O adatom on a freestanding SnO monolayer by rev-vdW-DF2 (remark: the adatom has sunk in, nearly as a split interstitial; such values missed their lab check) => E(2+/0) - E_VBM 0.02 eV, E_CBM - E(2+/0) 3.03 eV, ε(+2/0) − E_vac -5.57 eV
ordered ZnSe0.25S0.75 (P-43m, no. 215), interstitial P, an ordered alloy by HSE06 (remark: a lower state may be missing; the host's gap may be too narrow; this method missed its lab check) => E(3+/+) - E_VBM 0.48 eV, E_CBM - E(3+/+) 2.56 eV, E(+/0) - E_VBM 1.17 eV, E_CBM - E(+/0) 1.86 eV, E(0/−) - E_VBM 2.07 eV, E_CBM - E(0/−) 0.96 eV
orthorhombic perovskite ZrPbO3 (Pbam, no. 55), interstitial Ru by HSE06 (remark: a lower state may be missing; less sure for a partly filled d or f shell; a charge may not be stable; the host's gap is unsure; this method missed its lab check) => E(2−/4−) - E_VBM 3.70 eV, E_CBM - E(2−/4−) 0.22 eV
sphalerite (ZnS), Sb replacing Zn by DD-RSH-CAM => E(0/−) - E_VBM 3.37 eV, E_CBM - E(0/−) 0.73 eV
ferroelectric NbLiO3, Pt replacing Nb by G₀W₀@r2SCAN + r2SCAN relaxation energies (remark: spin-orbit coupling matters here, and is left out; less sure for a partly filled d or f shell; a charge may not be stable; the host's gap is unsure; not converged with the cell's size; not checked against measurements) => E(−/2−) - E_VBM 4.23 eV
α-Al2O3 (R-3c, no. 167), W replacing Al, net spin 2 μB at charge +1 and 3 μB at charge 0 by HISS (remark: a lower state was found; this method missed its lab check) => E(+/0) - E_VBM 4.87 eV, E_CBM - E(+/0) 4.58 eV
cassiterite (SnO2), Ga replacing Sn, net spin 2 μB at charge +1 and 1 μB at charge 0, in a metastable form at charge 0 by HISS (remark: this method missed its lab check) => E(+/0) - E_VBM 1.09 eV, E_CBM - E(+/0) 2.96 eV
c-BN, C replacing B, net spin 1 μB at charge 0 and 0 μB at charge -1 by DD-r2SCAN (remark: one charge is never the lowest (negative U)) => E(0/−) - E_VBM 5.52 eV, E_CBM - E(0/−) 1.16 eV
rocksalt MgO, Nb replacing Mg, net spin 0 μB at charge +3 and 1 μB at charge +2 by HISS (remark: this method missed its lab check) => E(3+/2+) - E_VBM 3.04 eV, E_CBM - E(3+/2+) 4.77 eV
monoclinic Ga2O3, pair made of a native O interstitial and Hf replacing Ga, in its lowest form at each charge by HSE06 (remark: not checked against measurements) => E(+/−) - E_VBM 2.43 eV, ∂(ε(+1/-1) − E_VBM)/∂P 11 meV/GPa, rate of change with pressure of E_C − E_T for the (+1/-1) level 35 meV/GPa
isolated O adatom on an unsupported 1T-ZrS2 monolayer by HSE06 (remark: the same atoms are lower as another defect; a charge is only barely stable; such values missed their lab check) => E(+/0) - E_VBM 0.22 eV, E_CBM - E(+/0) 1.84 eV, ε(+1/0) − E_vac -6.89 eV
Al2MgO4 spinel, K replacing Mg by r2SCAN with HSE06 band edges + a polaron self-interaction correction (remark: the host's gap may be too narrow; this method missed its lab check) => E(0/−) - E_VBM 2.45 eV, E_CBM - E(0/−) 4.73 eV